Computed values

compound & space group & functional & result \\
\hline
Cr3O8 & P-3 & DFT (r2SCAN) & largest atomic moment 1.57 μB; magnetisation 0.00 T; lead of parallel spins over the best other order -3 meV per magnetic atom \\
triclinic Fe$_2$CuLi$_6$O$_{10}$ & P$\bar{1}$ & r2SCAN+U & net moment 0.26 μB/atom \\
cubic VEuO$_3$ & Pm$\bar{3}$m & DFT (PBE) & net moment 1.33 μB/atom \\
orthorhombic PtCs$_2$Te$_2$ & Immm & hybrid DFT (HSE06) & calculated band gap 1.73 eV \\
TlMnO2(OH)·H2O & C2 & r2SCAN+U+rVV10 & largest atomic moment 2.56 μB; magnetisation 0.00 T; lead of parallel spins over the best other order -1 meV per magnetic atom \\
orthorhombic TiFe$_2$NiO$_6$ & Imma & r2SCAN+U & energy of formation -2.03 eV/atom \\
orthorhombic SiH$_2$ & Cmcm & DFT (PBE) & net moment 0.00 μB/atom \\
ArSi3O6 & R-3m & DFT (r2SCAN) & energy of formation -2.69 eV/atom \\
tetragonal Fe$_2$KO$_4$ & I$\bar{4}$ & r2SCAN+U & volume 16.2 Å³/atom \\
MgBeSi2C3 & P63/mmc & DFT (PBE) & volume 9.8 Å³/atom \\
trigonal HfAl$_2$Se$_4$ & P3m1 & DFT (r2SCAN) & energy of formation -1.14 eV/atom \\
orthorhombic VCa$_2$O$_4$ & Pnma & r2SCAN+U & density 3.19 g/cm³; energy above competing phases 2 meV/atom \\
KPd2Te3 & R-3m & DFT (r2SCAN) & net moment 0.00 μB/atom \\
orthorhombic PtBa & Cmcm & DFT (PBE) & energy of formation -0.75 eV/atom \\
hexagonal OsV$_3$Zr$_2$ & P6$_3$/mmc & DFT (r2SCAN) & density 8.80 g/cm³; energy above competing phases 17 meV/atom; cohesive energy 5.91 eV/atom; states at Fermi level 0.74 per eV per atom \\
tetragonal Zn$_8$Pt$_5$Ir$_5$Mg$_2$ & P4/mmm & DFT (r2SCAN) & bulk modulus 196 GPa \\
PuNa2F6 & P-3, #147 & DFT (r2SCAN) & density 5.99 g/cm³; energy above competing phases -48 meV/atom; cohesive energy 4.74 eV/atom \\
orthorhombic SnCaSr$_2$S$_4$ & Pmn2$_1$ & DFT (r2SCAN) & density 3.65 g/cm³; energy above competing phases 30 meV/atom; cohesive energy 4.54 eV/atom \\
rhombohedral K$_3$P$_7$ & R3m & HSEsol & calculated least direct gap 2.18 eV; density 1.81 g/cm³; energy above competing phases 101 meV/atom \\
monoclinic Au$_3$Tm & C2/m & DFT (PBE) & density 16.02 g/cm³; energy above competing phases 24 meV/atom; states at Fermi level 0.34 per eV per atom \\
La2CuO4 & P6/mmm & DFT (r2SCAN) & net moment 0.14 μB/atom \\
B1 KI & - & r2SCAN+U & net moment 0.00 μB/atom \\
monoclinic PbK$_3$F$_7$ & Cm & DFT (r2SCAN) & energy of formation -2.68 eV/atom \\
monoclinic Tc$_3$Nb$_3$Na$_2$Te$_6$ & Pm & hybrid DFT (HSE06) & calculated least direct gap 0.79 eV; calculated band gap with spin-orbit coupling 0.35 eV \\